{"compound": "wurtzite zinc oxide", "system": "ε_biax = +1.2% in the (10-10) plane", "method": "rigid-ion Morse (force field)", "lowest zone-center optical phonon frequency (negative if imaginary) [cm^-1]": 106.3}
{"compound": "ordered In0.5Al0.5P0.25Sb0.75", "space_group": "R3m, rhombohedral", "method": "MACE-MPA-0 (machine-learned potential)", "lowest zone-center optical phonon frequency (negative if imaginary) [cm^-1]": 32.16}
{"compound": "FeGaMnPt", "space_group": "F-43m, cubic", "system": "in the unit cell of MnFeNiGa", "method": "PBEsol", "lowest zone-center optical phonon frequency (negative if imaginary) [cm^-1]": 226.8}
{"compound": "KSnFI2", "space_group": "P21/m", "system": "-3% biaxial strain in the (001) plane", "method": "SevenNet-l3i5+D3(BJ) (machine-learned potential)", "lowest zone-center optical phonon frequency (negative if imaginary) [cm^-1]": 22.00}
{"compound": "CdK2S3SeSn", "space_group": "Cm, monoclinic", "method": "r2SCAN", "lowest zone-center optical phonon frequency (negative if imaginary) [cm^-1]": 54.81}
{"compound": "Ge3SSe2", "space_group": "C2/m, monoclinic", "method": "PET-OMat-S (machine-learned potential)", "lowest zone-center optical phonon frequency (negative if imaginary) [cm^-1]": -122.2}
{"compound": "BaZnSi3", "space_group": "I4mm", "method": "PBEsol", "lowest zone-center optical phonon frequency (negative if imaginary) [cm^-1]": 114.7, "basal-plane ρ_e-ph at 300 K [μΩ·cm]": 11.64, "c-axis ρ_e-ph at 300 K [μΩ·cm]": 85.97, "dimensionless electron–phonon coupling λ_el-ph": 0.502, "electronic mean free path at T = 300 K [nm]": 8.733}
{"compound": "CsI3K2", "space_group": "P-3m1, trigonal", "method": "WC", "lowest zone-center optical phonon frequency (negative if imaginary) [cm^-1]": 36.48}